DFT results

When SiBr on (131)-oriented C54 TiSi2 with a mixed Si/Ti terminating layer (crystal axes chosen so that a < b < c) is calculated with optB88-vdW//rev-vdW-DF2 (remark: the same calculation in rev-vdW-DF2 missed its lab check; some starts fell apart, so it may be short-lived), the formation energy relative to SiH4(g), HBr(g) and H2(g) is -1.51 eV.

When wurtzite Al0.67Sc0.33N with La on 16.7% of the cation sites (stress-free, one quasi-random Al24Sc16La8N48 cell, single domain) is calculated with DFT-PBEsol (remark: the same calculation in r2SCAN+rVV10 missed its lab check), the d33 piezoelectric coefficient is 27.8 pm/V, the d31 piezoelectric coefficient is -12.0 pm/V, the d15 piezoelectric coefficient is -7.6 pm/V and the d33,f piezo coefficient of a clamped thin film (c-axis direction) is 12.61 pm/V.

When an O atom (bonded to 1 In, 1 Ga and 2 Zn; to 1 In, 1 Ga and 1 Zn without the defect; 3.09 Å from the defect) at interstitial H (charge -1; as H on metal; nearest metals Ga at 1.6 Å, Ga at 2.0 Å, In at 2.6 Å, Zn at 3.5 Å and Zn at 3.5 Å) in amorphous phase of InGaZnO4 (270 K/ps quench) is calculated with DFT-r2SCAN (remark: such values missed their lab check; a learned potential made the glass; usually not the lowest form at this charge), the ¹⁷O NMR quadrupolar coupling parameter C_Q is 2.33 MHz and the electric field gradient asymmetry parameter is 0.58.

We ran harmonic transition-state theory on optB88-vdW//rev-vdW-DF2 on the reaction IrF* + H* → Ir* + HF* on Si-terminated IrSi(011) (axes b < a < c) (remark: the same calculation in rev-vdW-DF2 missed its lab check on barriers; the saddle is only one stage's, and another may be higher; DFT didn't follow the whole path) and found that its log10 of the site-normalized forward rate constant in s⁻¹ at unit coverages, 200 °C is 5.3, its log10 of the site-normalized forward rate constant in s⁻¹ at unit coverages, 300 °C is 6.6, its log10 of the site-normalized forward rate constant in s⁻¹ at unit coverages, 400 °C is 7.4 and its log10 of the backward rate constant in site⁻¹ s⁻¹ at 300 °C and unit coverages is 11.4.

We ran r2SCAN+rVV10 on rescaled rev-vdW-DF2 geometries on one hydrogen atom incorporated on the silicon sublattice of CoSi at 0.6 Å below the Co/Si-terminated (100) face (H sits at the side of the vacancy, whose formation is included) (remark: the same calculation in rev-vdW-DF2 missed its lab check on pure metals; the slab may have a lower magnetic state) and found that its E_seg (vs. equivalent site 4.4 Å deep, negative when this site is preferred) is -0.15 eV.

We ran ωB97M-V//PBE0-D3(BJ) on the gas-phase reaction Al(N(CH3)2)2(CH3O) → AlH(N(CH3)2)(CH3O) + CH3NCH2 (remark: this method missed its lab check on main-group barriers) and found that its activation enthalpy at 298 K (one step) is 177.6 kJ mol⁻¹.

We ran RPBE on hydrogen displaced off-center from the silicon lattice site in trimolybdenum silicide in Pm-3n (remark: not checked against measurements) and found that its formation energy relative to the most stable H site in the extreme Mo-rich limit, where a native defect has zero formation energy is 0.25 eV, its formation energy relative to the most stable H site in the extreme Si-rich limit, where a native defect has zero formation energy is 2.86 eV and its ΔE_f relative to the most stable H site (midpoint chemical potentials) is 1.56 eV.

When interstitial O in α-quartz silica (charge +1, spin 1/2, about C1 symmetry, nucleus: O with 2 Si at 1.58 to 1.64 Å, 3.34 Å from the atom with the most spin) is calculated with r2SCAN on HSE06 geometries, the ¹⁷O quadrupole coupling constant is -5.23 MHz and the ∫(ρ↑ − ρ↓) dV over the atom's Voronoi cell is 0.022 electrons.

We ran r2SCAN-D4//ωB97X-D3(BJ) on the dissociation of gaseous CF3CF=CHF into CF3CFCF and H (parent molecule: (Z)-1,2,3,3,3-pentafluoropropene) (remark: not checked against measurements) and found that its BDE at 0 K is 4.72 eV.

We ran r2SCAN+rVV10//PBE0-D3(BJ) on the gas-phase reaction Al(CH3CH(CH3)O)I2 → Al(CH3CH(CH3)O)I + I (remark: not checked against measurements) and found that its ΔH_298K of reaction is 323.2 kJ mol⁻¹.

We ran DFT-r2SCAN on an O vacancy near the interface of amorphous Al2O3 on amorphous InGa3Zn2O8 (0.7 Å into the amorphous Al2O3 from interface 1, at a site bonded to 3 Al, Fermi level at the VBM of amorphous InGa3Zn2O8, against O2 molecules) (remark: one site in one model; not checked against measurements) and found that its formation energy, charge state +1 is 4.17 eV and its formation energy, charge state 0 is 6.72 eV.

When tungsten at the (11-23)[1-100] symmetric tilt grain boundary in hcp ruthenium (ground-state solute position, one solute per 0.83 nm² of boundary) is calculated with DFT-r2SCAN, the smallest W-Ru spacing around the W solute is 2.65 Å, the atoms-in-molecules (AIM) charge of the W solute atom is 0.87 e and the site volume of the W solute from Voronoi tessellation is 15.5 Å³.

We ran DFT-r2SCAN on antipolar orthorhombic (Pbca) ZrO2 with Si on 12.5% of the cation sites, with the dopants clustered on neighbouring sites (stress-free, Zr28Si4O64 cell) (remark: not checked against measurements) and found that its calculated bandgap energy (counting any defect levels) is 3.87 eV.

When an unsupported 4-cation-layer (001) slab cleaved from ferroelectric o-ZrO2 (Pca21) ([001] polar axis, adsorbate-free, equilibrium in-plane lattice, areas and face polarity taken before relaxation) is calculated with r2SCAN+rVV10 (remark: not checked against measurements; the film left that phase as it relaxed, and what it became depends on the search), the mean d(M–O_2c) at the P⁺ surface is 1.98 Å, the average Bader charge of O_2c on the P+ surface is -1.24 e, the mean d(M–O_4c) at the P⁺ surface is 2.23 Å and the average Bader charge of O_4c on the P+ surface is -1.38 e.

We ran HSE06 ΔSCF on r2SCAN geometries on a metal with a share of the trapped electrons at an O vacancy holding one H (charge -1; with two electrons trapped on metals) in amorphous oxide with a metal composition of In:Ga:Zn = 1:2:1 (remark: not checked against measurements; a learned potential made the glass; without the cell's charged background, about 0.2 eV higher per unit of positive charge; some sites may ionize in a larger cell; some sites aren't minima in HSE06; some sites include a lasting rearrangement of the glass; most sites are probably less stable than at charge +1) and found that its site-averaged Ga 2p CLS (8 Ga sites, site BE minus mean Ga BE in the defect-free film) is -0.70 eV, its lowest Ga 2p chemical shift from the mean gallium binding energy in the defect-free film (8 sites where the atom is gallium) is -1.12 eV, its shift in Ga 2p core-electron binding energy (ΔCEBE) from the Ga average of the film without defects, maximum of 8 gallium sites is -0.35 eV, its site-averaged In 3d CLS (11 In sites, site BE minus mean In BE in the defect-free film) is -0.57 eV, its lowest In 3d chemical shift from the mean indium binding energy in the defect-free film (11 sites where the atom is indium) is -0.93 eV and its shift in In 3d core-electron binding energy (ΔCEBE) from the In average of the film without defects, maximum of 11 indium sites is -0.30 eV.

When a Si atom (bonded to 4 O at 1.60 to 1.63 Å; 2.5 Å into the amorphous SiO2 from the SiO2/ZrO2 interface nearest the channel's upper face) in a stack of ZrO2/SiO2 gate stack on Si(001) is calculated with HSE06 ΔSCF (remark: atoms' shifts narrowly missed their lab check; one small model of the interface; the frozen core made Si's shifts 12% too large in test molecules; includes this model's interface dipole), the Si 2p chemical shift from the average binding energy in the bulk-like region of the elemental Si is 3.56 eV.

We ran RPBE on r2SCAN geometries on Ag migration by the vacancy mechanism in Ti2CN in I41/amd (an ordered alloy, on Ti's site, paired with a vacancy of Ti) (remark: not checked against measurements; the host rearranges differently round the pair and the lone vacancy) and found that its solute–vacancy binding enthalpy at 0 K (positive when the pair is bound) is 1.27 eV.

When a C atom (in C2H5; bonded to 2 H and C, and to Si of the surface) of reacted ZnEt2 (split into C2H5Zn (on N and Si) and C2H5 (on Si)) on bare (0001)-oriented β-Si3N4 surface (0.67 nm⁻² coverage) is calculated with r2SCAN ΔSCF on r2SCAN+rVV10 geometries (remark: not checked against measurements; the surface is metastable, as it has a lower form; other products may be lower), the core-level C 1s binding-energy shift (relative to C bonded to 2 H, C and Zn in gaseous ZnEt2) is -0.47 eV, the initial-state part of the C 1s shift (relative to C bonded to 2 H, C and Zn in gaseous ZnEt2) is 0.49 eV and the final-state (screening) part of the C 1s shift (relative to C bonded to 2 H, C and Zn in gaseous ZnEt2) is -0.96 eV.

We ran ωB97M-V/SMD//B3LYP-D4 on the seventh transition state in the aqueous cleavage of the Si-N bond of Si(NH2)2F-NHSiH3 (a cluster model of silicon nitride) by water (helped by H3PO4) (3 further explicit waters, etchant at 1 mol/L, associative path; at this point: 2 H transfers) and found that its Wiberg bond index of the Si–N bond to the leaving group is 0.59, its IAO-derived charge of the silicon center is 1.79 e and its leaving-nitrogen IAO charge is -1.09 e.

We ran optB88-vdW//rev-vdW-DF2 on the reaction Al(C2H5)3Cl* → Al(C2H5)3* + Cl* on Al-terminated γ-TiAl(110) (remark: this method puts whole depositions too far uphill) and found that its reaction energy with each species adsorbed separately is 0.13 eV.

We ran r2SCAN on r2SCAN+rVV10 geometries on a Ru atom (bonded to 6 C, and to 3 W of the surface) of intact adsorbed RuCp2 on bare (110)-oriented tungsten surface (0.88 nm⁻² coverage) (remark: partly dissociated, with a bond stretched by over 18%) and found that its ground-state QTAIM charge of Ru is 0.12 e, its Q_Bader of Ru (final state, incl. core-hole charge) is -0.16 e and its change in adsorbate Bader electron population from the ground state to the core-hole state (overestimates electron transfer) is 0.96.

When Zn_5 cluster on the bare TiN(111) surface with Ti as the outermost layer (lowest-energy 2D structure, lying flat) is calculated with DFT-PBEsol (remark: includes a change of the slab's own moment; the slab's magnetism may be an artefact), the shortest Zn-Zn internuclear distance in the cluster is 2.63 Å, the nearest-neighbour distance to surface Ti is 2.51 Å, the cluster charge by Bader (QTAIM) partitioning is -2.28 e, the net spin magnetisation of the cluster by Hirshfeld partitioning is 0.0 μB and the adhesion energy from a single-point free-cluster reference at the supported geometry (positive if bound) is 9.30 eV.

When a Ga atom (with a share of the trapped electrons; neighbours O at 1.85, 1.90 and 1.95 Å; nearest metal In at 2.61 Å; 2.29 Å from the defect) at interstitial H (charge -1; as a hydroxyl; nearest metals Zn at 2.3 Å, Ga at 2.3 Å, Zn at 2.6 Å, Zn at 2.7 Å and In at 2.7 Å) in amorphous oxide with a metal composition of In:Ga:Zn = 4:2:3 is calculated with r2SCAN ΔSCF (remark: not checked against measurements; a learned potential made the glass; metals trap two of the electrons, and in HSE06 such forms are almost never as stable as charge +1; without the cell's charged background, about 0.2 eV higher per unit of positive charge), the Ga 2p chemical shift in binding energy, referenced to the average of all Ga sites in the defect-free film is -0.15 eV.

We ran r2SCAN on HSE06 geometries on As on N's site next to a vacancy of N in wurtzite GaN in P63mc (charge 0, spin 1/2, about Cs symmetry, nucleus: As with 4 Ga at 2.27 to 2.31 Å, part of the defect, 3.56 Å from the atom with the most spin) (remark: the isotropic part lacks core polarization; in a test radical the isotropic part was over 25% off the all-electron value) and found that its Fermi contact hyperfine constant of ⁷⁵As is -20.5 MHz and its b(⁷⁵As) (anisotropic hf term, A∥ = a + 2b) is -1.53 MHz.